| Crystal | Symmetry | Case | Theory | Remark | Result |
|---|---|---|---|---|---|
| rhombohedral Li2AgGe | R-3m, No. 166 | r2SCAN structure | LAK | - | ρλ along the a axis at constant λ 17.1 ×10⁻¹⁶ Ω m²; ρ₀λ product along c (constant mean free path approximation) 74.5 ×10⁻¹⁶ Ω m²; resistivity times electron mean free path (same λ for all states, from the directional mean of the conductivity) 23.1 ×10⁻¹⁶ Ω m² |
| cubic Ni2Zn3Si | Fd-3m, No. 227 | r2SCAN structure | PBEsol | - | resistivity–mean free path product, constant-λ approximation 12.7 ×10⁻¹⁶ Ω m² |
| orthorhombic SrIrIn2 | Cmcm, No. 63 | r2SCAN structure, axes a < c < b | PBEsol | - | ρλ along the a axis at constant λ 13.1 ×10⁻¹⁶ Ω m²; product of bulk resistivity and electron mean free path for current along b, with constant mean free path 32.4 ×10⁻¹⁶ Ω m²; ρ₀λ product along c (constant mean free path approximation) 15.2 ×10⁻¹⁶ Ω m²; resistivity times electron mean free path (same λ for all states, from the directional mean of the conductivity) 17.3 ×10⁻¹⁶ Ω m² |
| B2 ScAg | - | - | r²SCAN+SOC | not checked against measurements | resistivity–mean free path product, constant-λ approximation 9.95 ×10⁻¹⁶ Ω m² |
| alpha-V3S | - | r2SCAN structure | LAK | - | ρλ along the a axis at constant λ 26.2 ×10⁻¹⁶ Ω m²; ρ₀λ product along c (constant mean free path approximation) 15.1 ×10⁻¹⁶ Ω m²; resistivity times electron mean free path (same λ for all states, from the directional mean of the conductivity) 21.1 ×10⁻¹⁶ Ω m² |
| Ti2TlC MAX phase | - | r2SCAN structure | r2SCAN | - | ρλ along the a axis at constant λ 15.2 ×10⁻¹⁶ Ω m²; ρ₀λ product along c (constant mean free path approximation) 71.5 ×10⁻¹⁶ Ω m²; resistivity times electron mean free path (same λ for all states, from the directional mean of the conductivity) 20.6 ×10⁻¹⁶ Ω m² |
| tetragonal SrPd2As2 | I4/mmm, No. 139 | r2SCAN structure | r²SCAN+SOC | - | ρλ along the a axis at constant λ 17.7 ×10⁻¹⁶ Ω m²; ρ₀λ product along c (constant mean free path approximation) 11.3 ×10⁻¹⁶ Ω m²; resistivity times electron mean free path (same λ for all states, from the directional mean of the conductivity) 14.9 ×10⁻¹⁶ Ω m² |
| cubic Y3Ni6Ga2 | Im-3m, No. 229 | r2SCAN structure | PBEsol | - | resistivity–mean free path product, constant-λ approximation 24.0 ×10⁻¹⁶ Ω m² |
| half-Heusler NiZnSb | - | - | RPBE | not checked against measurements | resistivity–mean free path product, constant-λ approximation 10.4 ×10⁻¹⁶ Ω m² |
| hexagonal YNb6Sn6 | P6/mmm, No. 191 | r2SCAN structure | HSE06 | - | ρλ along the a axis at constant λ 46.1 ×10⁻¹⁶ Ω m²; ρ₀λ product along c (constant mean free path approximation) 57.1 ×10⁻¹⁶ Ω m²; resistivity times electron mean free path (same λ for all states, from the directional mean of the conductivity) 49.3 ×10⁻¹⁶ Ω m² |
| hexagonal Y3NiAl3Ge2 | P-62m, No. 189 | r2SCAN structure | LAK | - | ρλ along the a axis at constant λ 19.3 ×10⁻¹⁶ Ω m²; ρ₀λ product along c (constant mean free path approximation) 32.2 ×10⁻¹⁶ Ω m²; resistivity times electron mean free path (same λ for all states, from the directional mean of the conductivity) 22.3 ×10⁻¹⁶ Ω m² |
| orthorhombic NbIr | Pmma, No. 51 | r2SCAN structure, axes b < c < a | PBEsol | - | ρλ along the a axis at constant λ 10.8 ×10⁻¹⁶ Ω m²; product of bulk resistivity and electron mean free path for current along b, with constant mean free path 6.60 ×10⁻¹⁶ Ω m²; ρ₀λ product along c (constant mean free path approximation) 8.32 ×10⁻¹⁶ Ω m²; resistivity times electron mean free path (same λ for all states, from the directional mean of the conductivity) 8.24 ×10⁻¹⁶ Ω m² |